When α-PbO2-type TiO2 with 2 Y for Ti and 1 W for Ti in 16 formula units (lowest arrangement found, stress-free, space group P1) is calculated with r2SCAN+rVV10 (remark: not checked against measurements; the α-PbO2-type cell is partly reconstructed; the α-PbO2-type cell's phonons weren't tested), the mean bond length of Y is 2.256 Å, the effective coordination number of Y is 6.4, the mean bond length of Ti is 1.938 Å, the effective coordination number of Ti is 5.3, the mean bond length of W is 1.873 Å and the effective coordination number of W is 5.1.